bare Cu(111) slab, surface Cu atom (bonded to 9 Cu, and to O of the adsorbate; 0.1 Å above the adsorbate-free surface's top heavy atom) beside intact adsorbed acetylacetone (enol), adsorbed at a surface density of 1.14 × 10¹⁴ per cm²
functional: r²SCAN ΔSCF on r²SCAN+rVV10 geometries
remark: its lab check passed, but had no case like this
Cu 2p3/2 XPS peak position on a Fermi-referenced binding-energy scale calibrated with one measured line: 932.46 eV
Cu 2p3/2 chemical shift referenced to the substrate's own Cu 2p3/2 line: -0.34 eV
initial-state Cu 2p3/2 chemical shift referenced to the substrate signal: -0.40 eV
Cu 2p3/2 core-level shift from the substrate line (final-state part only): 0.06 eV